DFT results

When CaH₂S₂ (P3̄m1) is calculated with B1WC, the calculated E_g is 4.5 eV.
When FePd₅ (P6̄2m) is calculated with PBEsol+DMFT, the largest paramagnetic-state d-shell local moment at long times is 3.112 Bohr magnetons and the highest instantaneous on-site magnetic moment of the d electrons is 3.202 Bohr magnetons.
We ran GGA-PBEsol on CaInAlF6 (P312) and found that its calculated E_g is 4.1 eV.
We ran MACE-MPA-0 (machine-learned potential) on K2NaP (F-43m) and found that its Voigt–Reuss–Hill shear modulus is 5.91 GPa, its Hill Young's modulus E_H is 16.32 GPa, its elastic constant C11 is 29.23 GPa, its elastic constant C12 is 19.56 GPa, its elastic constant C44 is 6.76 GPa and its isotropic Poisson ratio (VRH) is 0.381.